Calculated properties

[r²SCAN + SOC] ordered ZnTe0.5Se0.5 [P3m1, No. 156]: valence-band spin-splitting energy = 0.00 meV, spin splitting of the conduction band = 0.00 meV, CB spin-splitting coefficient α = 0.09 eV Å
[r²SCAN + SOC] BBa2BrN2 [R-3m, No. 166]: valence-band spin-splitting energy = 0.00 meV, linear spin-splitting coefficient for holes = 0.00 eV Å, spin splitting of the conduction band = 0.00 meV, CB spin-splitting coefficient α = 0.00 eV Å
[r²SCAN + SOC] AcLiO5Te [C2/c, No. 15]: valence-band spin-splitting energy = 0.00 meV, linear spin-splitting coefficient for holes = 0.00 eV Å, spin splitting of the conduction band = 0.00 meV, CB spin-splitting coefficient α = 0.00 eV Å
[r²SCAN + SOC] La2NpO8Y [P2/m, No. 10]: valence-band spin-splitting energy = 0.00 meV, linear spin-splitting coefficient for holes = 0.00 eV Å, spin splitting of the conduction band = 0.00 meV, CB spin-splitting coefficient α = 0.00 eV Å
[r²SCAN + SOC] (H3O)Al(H5O2)F5·2H2O [Pc, No. 7]: valence-band spin-splitting energy = 0.00 meV, spin splitting of the conduction band = 0.00 meV
[r²SCAN + SOC] ordered Cd0.5Zn0.5S2C2N2 [I-4, No. 82]: valence-band spin-splitting energy = 0.00 meV, spin splitting of the conduction band = 0.00 meV
[r²SCAN + SOC] C14H20N2O3S [P-1, No. 2]: valence-band spin-splitting energy = 0.00 meV, linear spin-splitting coefficient for holes = 0.00 eV Å, spin splitting of the conduction band = 0.00 meV, CB spin-splitting coefficient α = 0.00 eV Å
[r²SCAN + SOC] S3SbY [P2_1/m, No. 11]: valence-band spin-splitting energy = 0.00 meV, linear spin-splitting coefficient for holes = 0.00 eV Å, spin splitting of the conduction band = 0.00 meV, CB spin-splitting coefficient α = 0.00 eV Å